First-principles data

## Mn$_3$Ni$_2$Be$_{20}$Al$_5$ in No. 160
r2SCAN results
largest site-resolved magnetic moment: 2.83 μ_B
magnetization: 0.00 T
magnitude of the spin polarisation P at the Fermi energy: 0.00 %
FM stabilisation energy against the most favourable competing order: -83 meV per magnetic atom

## Nb4V3Mn11 in P4/mmm
r2SCAN results
largest site-resolved magnetic moment: 3.62 μ_B
magnetization: 0.07 T
magnitude of the spin polarisation P at the Fermi energy: 24 %

## chromic oxide (Cr$_2$O$_3$) in No. 167
HSE06 results
largest site-resolved magnetic moment: 2.42 μ_B
magnetization: 0.00 T
FM stabilisation energy against the most favourable competing order: -58 meV per magnetic atom
lab value: ordered moment = 2.76 μB (for Cr, extrapolated to 0 K)

## Mn$_3$Pd$_5$ in No. 65
r2SCAN results
largest site-resolved magnetic moment: 4.16 μ_B
magnetization: 0.42 T
magnitude of the spin polarisation P at the Fermi energy: 4 %
FM stabilisation energy against the most favourable competing order: -82 meV per magnetic atom
lab value: ordered moment = 3.4 μB (orthorhombic, powder, for Mn, other of two inequivalent Mn sites, neutron diffraction)

## CsFeBP$_3$O$_{11}$ in No. 62
r2SCAN+U results
largest site-resolved magnetic moment: 4.09 μ_B
magnetization: 0.00 T
FM stabilisation energy against the most favourable competing order: -15 meV per magnetic atom

## Ti2WO6 in P-421m
r2SCAN+U results
largest site-resolved magnetic moment: 1.00 μ_B
magnetization: 0.00 T
magnitude of the spin polarisation P at the Fermi energy: 0.00 %

## Mg$_6$Mo$_2$O$_9$ in No. 162
r2SCAN+U results
largest site-resolved magnetic moment: 1.72 μ_B
magnetization: 0.00 T
FM stabilisation energy against the most favourable competing order: -334 meV per magnetic atom

## Fe2Ga3 in P-3m1
r2SCAN results
remark: the magnetic order is undecided
largest site-resolved magnetic moment: 2.44 μ_B
magnetization: 0.00 T
magnitude of the spin polarisation P at the Fermi energy: 0.00 %
FM stabilisation energy against the most favourable competing order: -2.4 meV per magnetic atom